Computed values

1. NaCu₂ScF₈ (space group I422, No. 97): r2SCAN+U net magnetization 0.00 μ_B/atom
2. Fe₃Ge (space group Pm3̄m, No. 221), (110) slab: r2SCAN+rVV10 surface energy γ 2.38 J m⁻²
3. BaCrRuH₆ (space group P4₃, No. 78): DFT (r2SCAN) ΔHf -0.32 eV atom⁻¹
4. CuO (space group P4₂/m, No. 84): DFT (r2SCAN) maximum spin polarization of the current over all directions 0.00 %, maximum altermagnetic spin splitting 0.00 eV, average altermagnetic (AM) splitting of opposite-spin bands 0.000 eV, altermagnetic (AM) stabilisation energy ΔE = min(E_non-AM) − min(EAM) -24.9 meV per magnetic atom
5. KTlBiF₆ (space group P31c, No. 159): GW (G₀W₀@HSE06) computed electronic band gap 6.02 eV
6. fcc Rh: DFT (r2SCAN) ΔHf 0.00 eV atom⁻¹
7. Li₂HgTe₂ (space group I4̄2d, No. 122), (101) slab: r2SCAN+rVV10 surface energy γ 0.28 J m⁻²
8. YFe₄Ga₈ (space group I4/mmm, No. 139): DFT (r2SCAN) cell volume per atom 14.8 Å³/atom
9. Ca₃N₂ (space group Pnma, No. 62), spin-unpolarized: DFT (r2SCAN) ΔHf -0.84 eV atom⁻¹; vs observed: Ca3N2 (pseudo-hexagonal): formation enthalpy = -105 kcal/mol, or -0.9106 eV/atom (298 K)
10. Si(SeO₃)₂ (space group P6₃mc, No. 186), (0001) slab: DFT (r2SCAN) surface energy γ 0.02 J m⁻²
11. AlTiSe₃ (space group P6₃/mmc, No. 194): r2SCAN+rVV10 cell volume per atom 22.5 Å³/atom
12. Nb₂CoPd₉ (space group I4/mmm, No. 139): DFT (r2SCAN) shear modulus G 81 GPa, elastic modulus 213 GPa
13. Nb3Pd4C3 (space group P-3): DFT (r2SCAN) cell volume per atom 13.1 Å³/atom
14. TlNiInI₆ (space group P2₁/c, No. 14): r2SCAN+U net magnetization 0.00 μ_B/atom
15. CuPd₂F₆ (space group Pbca, No. 61): DFT (r2SCAN) net magnetization 0.00 μ_B/atom
16. L12 HfPt3 (space group Pm-3m), (111) surface: DFT (r2SCAN) surface energy γ 1.93 J m⁻²